{"formula": "Nb2BaO4", "sg": "Pbcm", "case": "holes", "xc": "HSE06 + SOC", "Seebeck coefficient at 300 K (doping 1e+18 per cm³) [μV/K]": 423, "Seebeck coefficient at 300 K (doping 1e+19 per cm³) [μV/K]": 232, "Seebeck coefficient at 300 K (doping 1e+20 per cm³) [μV/K]": 81, "Seebeck coefficient at 300 K (doping 1e+21 per cm³) [μV/K]": 22}
{"formula": "LaAgTeS", "sg": "R-3m", "case": "holes", "xc": "r²SCAN + SOC", "Seebeck coefficient at 300 K (doping 1e+18 per cm³) [μV/K]": 499, "Seebeck coefficient at 300 K (doping 1e+19 per cm³) [μV/K]": 302, "Seebeck coefficient at 300 K (doping 1e+20 per cm³) [μV/K]": 119, "Seebeck coefficient at 300 K (doping 1e+21 per cm³) [μV/K]": 43}